First-principles data

[transition-state theory on optB88-vdW//r2SCAN+rVV10 (no better than guessing on published processes)] bare Cu(111) versus methylated amorphous SiO2 (a model of SiOCH), with 2.8 Si-CH3 and 1.4 OH per nm², initial uptake of TaCl5 after the inhibitor aniline (100 Pa; a full layer wherever it stays), precursor at 10 Pa (remark: r2SCAN+rVV10 missed its lab check on sticking probabilities; first steps on ideal surfaces, not a film's selectivity; one patch of a glass that a learned potential made; the limits are for a further step that takes 1 s or no time; the slab may have a lower form; this approach missed its lab check on selectivity; uptake on SiOCH is rough): log10 uptake-rate ratio, Cu(111) over SiOCH, at 250 °C (lower bound) = -4.2, log10 uptake-rate ratio, Cu(111) over SiOCH, at 400 °C (lower bound) = -6.0, log10 uptake-rate ratio, Cu(111) over SiOCH, at 550 °C (lower bound) = -7.1, maximum log10 ratio of uptake rates, Cu(111) over SiOCH, at 250 °C (upper bound) = 0.6, maximum log10 ratio of uptake rates, Cu(111) over SiOCH, at 400 °C (upper bound) = 1.3, maximum log10 ratio of uptake rates, Cu(111) over SiOCH, at 550 °C (upper bound) = 1.6